Simulation summary

PBEsol on HSE06 geometries run on cubic Y2O3 [Ia-3], Ge incorporated on the Y sublattice complexed with an O self-interstitial, charge +2, spin 1/2, on the Y site with 6 O at a mean 2.28 Å, about C1 symmetry, nucleus: Y with 6 O at 2.21 to 2.41 Å, 2.33 Å from the atom with the most spin (remark: the isotropic part lacks core polarization) finished: A_iso(⁸⁹Y) = 4.05 MHz, A_dip(⁸⁹Y) (A∥ = A_iso + 2A_dip) = 0.11 MHz
r²SCAN on HSE06 geometries run on monoclinic HfO2 [P2_1/c], N incorporated on the O sublattice complexed with Y incorporated on the Hf sublattice, charge -1, spin 1/2, on the O site with 4 Hf at a mean 2.20 Å, about C1 symmetry, nucleus: Y with 6 O at 2.14 to 2.32 Å and 1 N at 2.45 Å, part of the defect, 2.45 Å from the atom with the most spin (remark: this charge is never the stable one; the isotropic part lacks core polarization) finished: A_iso(⁸⁹Y) = -16.1 MHz, A_dip(⁸⁹Y) (A∥ = A_iso + 2A_dip) = -6.35 MHz
DD-PBE0 on HSE06 geometries run on AlN, Si incorporated on the Al sublattice complexed with Y incorporated on the Al sublattice, charge 0, spin 1/2, about C1 symmetry, nucleus: Y with 5 N at 2.15 to 2.92 Å, part of the defect, 2.96 Å from the atom with the most spin (remark: the isotropic part lacks core polarization) finished: A_iso(⁸⁹Y) = -28.4 MHz, A_dip(⁸⁹Y) (A∥ = A_iso + 2A_dip) = -10.2 MHz
HSE06 run on ZrHfO4 [Pc], Y incorporated on the Zr sublattice complexed with interstitial H, polar orthorhombic phase, Hf and Zr in alternate (001) planes, charge +1, spin 1/2, about C1 symmetry, nucleus: Y with 8 O at 2.14 to 3.02 Å and 1 H at 2.74 Å, part of the defect, 2.4 Å from the atom with the most spin (remark: a lower, rearranged state exists; the isotropic part lacks core polarization) finished: A_iso(⁸⁹Y) = 1.06 MHz, A_dip(⁸⁹Y) (A∥ = A_iso + 2A_dip) = -0.56 MHz
DD-PBE0 on HSE06 geometries run on zircon (ZrSiO4), P incorporated on the Si sublattice complexed with Y incorporated on the Zr sublattice, charge +1, spin 1/2, about Cs symmetry, nucleus: Y with 8 O at 2.20 to 2.50 Å, part of the defect, 2.5 Å from the atom with the most spin (remark: the isotropic part lacks core polarization) finished: A_iso(⁸⁹Y) = 2.53 MHz, A_dip(⁸⁹Y) (A∥ = A_iso + 2A_dip) = 0.04 MHz